Calculated properties

ZnInGaTe4 [I-4] (at 600 K) was studied in r²SCAN+rVV10, where its phononic part of the thermal conductivity equals 2.1 W/m-K, its lattice thermal conductivity κl in the absence of isotopic disorder equals 2.1 W/m-K, its lattice thermal conductivity κL for 100 nm grains equals 1.4 W/m-K, its lattice component of thermal diffusivity equals 1.6 mm²/s, its ρc_v equals 1.30 MJ/(m³ K) and its heat-capacity-weighted anharmonic linewidth (% of frequency) equals 2.6. Within r2SCAN, tetragonal Ba2YCu3O6 [P4/mmm] (at 600 K) is found to have a phononic part of the thermal conductivity of 2.1 W/m-K, a lattice thermal conductivity κl in the absence of isotopic disorder of 2.1 W/m-K, a lattice thermal conductivity κL for 100 nm grains of 1.8 W/m-K, a lattice component of thermal diffusivity of 0.77 mm²/s, a ρc_v of 2.70 MJ/(m³ K) and a heat-capacity-weighted anharmonic linewidth (% of frequency) of 7.4. marcasite LiO2 (at 300 K) was studied in r2SCAN, where its κL,a equals 5.2 W/m-K, its b-direction phonon thermal conductivity kph equals 6.8 W/m-K and its lattice thermal conductivity along [001] equals 3.7 W/m-K. TmAl3(BO3)4 [R32] (at 300 K) was studied in r2SCAN, where its κL,a equals 9.2 W/m-K, its b-direction phonon thermal conductivity kph equals 9.2 W/m-K and its lattice thermal conductivity along [001] equals 9.6 W/m-K. LaTa7O19 [P-6c2] (at 300 K) was studied in r2SCAN, where its κL,a equals 1.2 W/m-K, its b-direction phonon thermal conductivity kph equals 1.2 W/m-K and its lattice thermal conductivity along [001] equals 3.0 W/m-K. Within r2SCAN, Ba3Zn5In2O11 [F-43m] (at 600 K) is found to have a phononic part of the thermal conductivity of 1.7 W/m-K, a lattice thermal conductivity κl in the absence of isotopic disorder of 1.7 W/m-K, a lattice thermal conductivity κL for 100 nm grains of 1.4 W/m-K, a lattice component of thermal diffusivity of 0.61 mm²/s, a ρc_v of 2.78 MJ/(m³ K) and a heat-capacity-weighted anharmonic linewidth (% of frequency) of 6.3. LuOBr [P4/nmm] (at 600 K) was studied in r²SCAN+rVV10, where its κL,a equals 3.8 W/m-K and its b-direction phonon thermal conductivity kph equals 3.8 W/m-K. MgRuO4 [Pnc2] (at 600 K) was studied in r2SCAN, where its κL,a equals 3.6 W/m-K, its b-direction phonon thermal conductivity kph equals 4.5 W/m-K and its lattice thermal conductivity along [001] equals 5.5 W/m-K. Within r2SCAN, Li4Ca2MgSi2N6 [C2/m] (at 600 K) is found to have a κL,a of 4.1 W/m-K, a b-direction phonon thermal conductivity kph of 3.6 W/m-K and a lattice thermal conductivity along [001] of 4.2 W/m-K. Within r2SCAN, SrCu(SeO3)2 [C2/c] (at 300 K) is found to have a κL,a of 2.1 W/m-K, a b-direction phonon thermal conductivity kph of 3.6 W/m-K and a lattice thermal conductivity along [001] of 2.7 W/m-K. Nb2O3 [R-3] (at 600 K) was studied in r2SCAN, where its κL,a equals 5.5 W/m-K, its b-direction phonon thermal conductivity kph equals 5.5 W/m-K and its lattice thermal conductivity along [001] equals 6.2 W/m-K. Y2OS2 [P21/c] (at 300 K) was studied in r2SCAN, where its phononic part of the thermal conductivity equals 3.9 W/m-K, its lattice thermal conductivity κl in the absence of isotopic disorder equals 3.9 W/m-K, its lattice thermal conductivity κL for 100 nm grains equals 2.8 W/m-K, its lattice component of thermal diffusivity equals 2.1 mm²/s, its ρc_v equals 1.89 MJ/(m³ K) and its heat-capacity-weighted anharmonic linewidth (% of frequency) equals 1.4. SrCuCrS3 [P21/m] (at 300 K) was studied in r2SCAN, where its κL,a equals 2.0 W/m-K, its b-direction phonon thermal conductivity kph equals 4.3 W/m-K and its lattice thermal conductivity along [001] equals 2.5 W/m-K. Ge4TeSe3 [R3m] (at 300 K) was studied in r²SCAN+rVV10, where its κL,a equals 2.4 W/m-K, its b-direction phonon thermal conductivity kph equals 2.4 W/m-K and its lattice thermal conductivity along [001] equals 1.7 W/m-K. Ba2SnS4 [P21/c] (at 300 K) was studied in r²SCAN+rVV10, where its phononic part of the thermal conductivity equals 0.56 W/m-K, its lattice thermal conductivity κl in the absence of isotopic disorder equals 0.56 W/m-K, its lattice thermal conductivity κL for 100 nm grains equals 0.51 W/m-K, its lattice component of thermal diffusivity equals 0.41 mm²/s, its ρc_v equals 1.35 MJ/(m³ K) and its heat-capacity-weighted anharmonic linewidth (% of frequency) equals 4.8. Ni2MnPtO8 [P2/m] (at 300 K) was studied in r²SCAN+U (remark: metallic, and in good metals electrons carry most of the heat; the lattice part leaves out scattering by electrons, so may be too high), where its phononic part of the thermal conductivity equals 17 W/m-K, its lattice thermal conductivity κl in the absence of isotopic disorder equals 17 W/m-K, its lattice thermal conductivity κL for 100 nm grains equals 11 W/m-K, its lattice component of thermal diffusivity equals 5.4 mm²/s, its ρc_v equals 3.19 MJ/(m³ K) and its heat-capacity-weighted anharmonic linewidth (% of frequency) equals 1.0. Within r²SCAN+U, manganotapiolite (MnTa2O6) (at 600 K) is found to have a phononic part of the thermal conductivity of 3.4 W/m-K, a lattice thermal conductivity κl in the absence of isotopic disorder of 3.4 W/m-K, a lattice thermal conductivity κL for 100 nm grains of 2.9 W/m-K, a lattice component of thermal diffusivity of 1.1 mm²/s, a ρc_v of 3.24 MJ/(m³ K) and a heat-capacity-weighted anharmonic linewidth (% of frequency) of 7.2. ottemannite Sn2S3 (at 600 K) was studied in r²SCAN+rVV10, where its b-direction phonon thermal conductivity kph equals 2.2 W/m-K. Within r²SCAN+rVV10, berndtite (SnS2) [P-3m1] (at 600 K) is found to have a κL,a of 7.5 W/m-K, a b-direction phonon thermal conductivity kph of 7.5 W/m-K and a lattice thermal conductivity along [001] of 1.1 W/m-K. ZnIr2S4 [Fd-3m] (at 600 K) was studied in r2SCAN, where its phononic part of the thermal conductivity equals 13 W/m-K, its lattice thermal conductivity κl in the absence of isotopic disorder equals 13 W/m-K, its lattice thermal conductivity κL for 100 nm grains equals 6.4 W/m-K, its lattice component of thermal diffusivity equals 5.9 mm²/s, its ρc_v equals 2.24 MJ/(m³ K) and its heat-capacity-weighted anharmonic linewidth (% of frequency) equals 0.91. Within r2SCAN, melilite-type Ho2Be2SiO7 (at 300 K) is found to have a phononic part of the thermal conductivity of 7.3 W/m-K, a lattice thermal conductivity κl in the absence of isotopic disorder of 7.4 W/m-K, a lattice thermal conductivity κL for 100 nm grains of 4.0 W/m-K, a lattice component of thermal diffusivity of 2.8 mm²/s, a ρc_v of 2.60 MJ/(m³ K) and a heat-capacity-weighted anharmonic linewidth (% of frequency) of 1.7. MnTiVSe4 [Cm] (at 600 K) was studied in r2SCAN, where its phononic part of the thermal conductivity equals 1.5 W/m-K, its lattice thermal conductivity κl in the absence of isotopic disorder equals 1.5 W/m-K, its lattice thermal conductivity κL for 100 nm grains equals 1.3 W/m-K, its lattice component of thermal diffusivity equals 0.77 mm²/s, its ρc_v equals 2.00 MJ/(m³ K) and its heat-capacity-weighted anharmonic linewidth (% of frequency) equals 4.0. Mg3HgO4 [Pmn21] (at 300 K) was studied in r2SCAN, where its κL,a equals 11 W/m-K, its b-direction phonon thermal conductivity kph equals 8.7 W/m-K and its lattice thermal conductivity along [001] equals 14 W/m-K. Within r2SCAN, Zr3N4 [R-3m] (at 300 K) is found to have a phononic part of the thermal conductivity of 5.0 W/m-K, a lattice thermal conductivity κl in the absence of isotopic disorder of 5.1 W/m-K, a lattice thermal conductivity κL for 100 nm grains of 4.0 W/m-K, a lattice component of thermal diffusivity of 2.0 mm²/s, a ρc_v of 2.53 MJ/(m³ K) and a heat-capacity-weighted anharmonic linewidth (% of frequency) of 5.1. Within r2SCAN, Zn(OH)2 [P212121] (at 300 K) is found to have a phononic part of the thermal conductivity of 5.9 W/m-K, a lattice thermal conductivity κl in the absence of isotopic disorder of 6.1 W/m-K, a lattice thermal conductivity κL for 100 nm grains of 3.5 W/m-K, a lattice component of thermal diffusivity of 2.7 mm²/s, a ρc_v of 2.18 MJ/(m³ K) and a heat-capacity-weighted anharmonic linewidth (% of frequency) of 2.6. ScIn(AsO4)2 [I-4m2] (at 300 K) was studied in r2SCAN, where its κL,a equals 6.3 W/m-K, its b-direction phonon thermal conductivity kph equals 6.3 W/m-K and its lattice thermal conductivity along [001] equals 7.4 W/m-K. Within r²SCAN+U, Ba4NiSbO8 [Cmmm] (at 600 K) is found to have a κL,a of 2.6 W/m-K, a b-direction phonon thermal conductivity kph of 2.0 W/m-K and a lattice thermal conductivity along [001] of 2.7 W/m-K. Nb3SeI3Br4 [P3m1] (at 300 K) was studied in r²SCAN+rVV10, where its κL,a equals 3.9 W/m-K, its b-direction phonon thermal conductivity kph equals 3.9 W/m-K and its lattice thermal conductivity along [001] equals 0.92 W/m-K. zinc-blende AlAs [F-43m] (at 300 K) was studied in r2SCAN, where its phononic part of the thermal conductivity equals 100 W/m-K, its lattice thermal conductivity κl in the absence of isotopic disorder equals 100 W/m-K, its lattice thermal conductivity κL for 100 nm grains equals 28 W/m-K, its lattice component of thermal diffusivity equals 64 mm²/s, its ρc_v equals 1.59 MJ/(m³ K) and its heat-capacity-weighted anharmonic linewidth (% of frequency) equals 0.28. In the lab, AlAs (F-43m) shows a thermal conductivity of 0.8 W/(cm K) (zincblende). wurtzite MnO [P63mc] (at 300 K) was studied in r²SCAN+U, where its κL,a equals 17 W/m-K, its b-direction phonon thermal conductivity kph equals 17 W/m-K and its lattice thermal conductivity along [001] equals 23 W/m-K. In the lab, MnO (Fm-3m) shows a thermal conductivity of 0.1 W/(cm K), or 10 W/(m K) (single crystal, 310 K, Verneuil-grown, unannealed). In the lab, MnO (manganosite, Fm-3m) shows a thermal conductivity of 11.8 W/(m K) (298 K). MgO [P63/mmc] (at 300 K) was studied in r2SCAN, where its phononic part of the thermal conductivity equals 22 W/m-K, its lattice thermal conductivity κl in the absence of isotopic disorder equals 24 W/m-K, its lattice thermal conductivity κL for 100 nm grains equals 17 W/m-K, its lattice component of thermal diffusivity equals 6.7 mm²/s, its ρc_v equals 3.28 MJ/(m³ K) and its heat-capacity-weighted anharmonic linewidth (% of frequency) equals 0.97. When MgO (NaCl structure, Fm-3m) is measured, the thermal conductivity is 37 W/(m K). Within r²SCAN+U, CoSb2O4 [P42/m] (at 300 K) is found to have a phononic part of the thermal conductivity of 2.6 W/m-K, a lattice thermal conductivity κl in the absence of isotopic disorder of 2.7 W/m-K, a lattice thermal conductivity κL for 100 nm grains of 2.1 W/m-K, a lattice component of thermal diffusivity of 1.2 mm²/s, a ρc_v of 2.14 MJ/(m³ K) and a heat-capacity-weighted anharmonic linewidth (% of frequency) of 2.4.